DFT results

Calculations on Cd substituting for Ga in Al3GaO6 (R3) (1 in 4) with GGA-PBEsol yield a substitution energy E_sub of 4.56 eV.
With revPBE, we obtain for O3-LiMoO2(11-20) (5.5 Å thin film) (remark: doubtful: it includes the strain energy of another functional's geometry) a surface energy per unit area of 1.18 J/m².
Calculations on a sheet of Bi2InSbS6 (Cm, #8) (1L) with HSE06@PBE yield a calculated E_gap of 2.03 eV.
With GGA-PBEsol, we obtain for the (010) surface of Ge2N2O (Cmc21) (5.8 Å film) a calculated E_gap of 1.53 eV.